Formula  Space group  System  Theory  Remark  Result
A15 V3Pd  #223  -  BEEF-vdW  -  near-Fermi-level density of states (DOS, window half-width ≈ 0.2 eV) 1.673 states/eV per atom
Ni2C  Pnnm  -  PBEsol  -  near-Fermi-level density of states (DOS, window half-width ≈ 0.2 eV) 0.241 states/eV per atom
ordered Hf0.5Zr1.5N  #38  -  PBEsol  -  average volume per atom 15.6 Å³ per atom
Fe3Ni4Ge  P4/mmm  at 8 GPa  HSE06  doubtful: the cell isn't fully relaxed  average volume per atom 11.4 Å³ per atom
Al2BP3  #44  -  r2SCAN  -  average volume per atom 17.3 Å³ per atom
lutetium monosilicide (LuSi)  #63  -  PBEsol  -  near-Fermi-level density of states (DOS, window half-width ≈ 0.2 eV) 0.455 states/eV per atom
ordered Mg0.5Cd0.5Se0.5S0.5  #25  (001) in-plane biaxial strain of -2.25%  HSE03  -  computed minimum direct band gap 1.606 eV; energy difference ΔE with respect to the unstrained lattice 9.365 meV/atom; ⟨σ_∥⟩ (tension positive) -3.340 GPa
TaSiC2  #186  -  r2SCAN  -  computed bandgap energy 0.00 eV
barium tin lead oxide Ba2SnPbO6  #12  uniaxial strain ∥ [100]: -2%  PBEsol  without LO-TO splitting  top zone-centre optical mode 671 cm⁻¹
Rb2ZrClBr5  I4mm  -  B3PW91  -  computed bandgap energy 4.32 eV
strontium lutetium tungsten oxide Sr2LuWO6  #12  sheared by +4.5% between the [100] and [010] axes  r2SCAN+D3(BJ)  -  computed bandgap energy 0.00 eV
BaSr2CaSeS3  Pm  -  PET-OMat-S (machine-learned potential)  -  incompressibility 46 GPa
ordered AlTe0.25Se0.5S0.25  #6  -  MACE-MPA-0+D3(BJ) (machine-learned potential)  -  formation energy per atom -0.61 eV per atom
Ag2In2Sb  P-3m1  -  HSE06  -  average volume per atom 24.6 Å³ per atom
ordered In0.2Ga0.2Al0.6Sb  #160  -  r2SCAN  -  electron effective mass m* 0.07 m_0
ordered AgGaSe0.5S0.5Te  #5  (001) in-plane biaxial strain of +1%  MACE-MPA-0 (machine-learned potential)  -  lowest optical phonon frequency at Γ (imaginary shown as negative) 25.35 cm⁻¹
Li-Sc-Au-Al compound LiScAuAl  #216  fixed LiScAuGa cell  mBJ  -  computed bandgap energy 0.56 eV
NbHfCN  #160  -  HSE06  without LO-TO splitting  top zone-centre optical mode 659 cm⁻¹
TaRhCo  P63/mmc  +3% biaxial strain in the (0001) plane, other dimensions held  MACE-MPA-0 (machine-learned potential)  -  lowest optical phonon frequency at Γ (imaginary shown as negative) 56.85 cm⁻¹
AsCl2Br  #1  -  r2SCAN  -  m_h* (harmonic average over directions) 1.109 m_0
TiW3CN3  Pmm2  -  r2SCAN  -  formation energy per atom -0.73 eV per atom
PoTe3Se8  #5  -  r2SCAN+D3(BJ)  -  average volume per atom 29.0 Å³ per atom
Mo3Pb  Pm-3n  on the lattice of Mo3Sn  PBEsol  -  lowest optical phonon frequency at Γ (imaginary shown as negative) 80.45 cm⁻¹
PbSn2ZnSe3S  #8  -  r2SCAN  -  average volume per atom 28.1 Å³ per atom